compound	symmetry	case	functional	result
K2S2O5	P21/m, monoclinic	ε_biax = -2.25% in the (001) plane	HSE06+BSE	EB of the lowest-lying direct exciton 2.110 eV; spectral position of the lowest-energy bright exciton 2.889 eV; RI at 589 nm (incl. excitons) 1.723
SrTe2O6	R3	-	HSE06+BSE	EB of the lowest-lying direct exciton 1.202 eV; spectral position of the lowest-energy bright exciton 3.795 eV; RI at 589 nm (incl. excitons) 2.118
TiSr2O4	Pbam, orthorhombic	-	G0W0+BSE	EB of the lowest-lying direct exciton 0.801 eV; spectral position of the lowest-energy bright exciton 3.892 eV; RI at 589 nm (incl. excitons) 2.183
Ta2SrBa3O9	P-3m1, trigonal	ε_biax = +2.4% in the (10-10) plane	HSE06+BSE	EB of the lowest-lying direct exciton 0.708 eV; spectral position of the lowest-energy bright exciton 4.495 eV; RI at 589 nm (incl. excitons) 2.125
Ba3BPO3	P63/mmc, hexagonal	-	G0W0+BSE	EB of the lowest-lying direct exciton 0.532 eV; RI at 589 nm (incl. excitons) 2.267
NbAl2KO6	R3, rhombohedral	-	HSE06+BSE	EB of the lowest-lying direct exciton 1.133 eV; spectral position of the lowest-energy bright exciton 3.769 eV; RI at 589 nm (incl. excitons) 2.120
CaLi2O2	P-3m1, trigonal	-	HSE06+BSE	EB of the lowest-lying direct exciton 0.716 eV; spectral position of the lowest-energy bright exciton 5.937 eV; RI at 589 nm (incl. excitons) 1.913
Rb3SeO4H	P-43m, cubic	-	HSE06+BSE	EB of the lowest-lying direct exciton 1.375 eV; spectral position of the lowest-energy bright exciton 3.421 eV; RI at 589 nm (incl. excitons) 1.717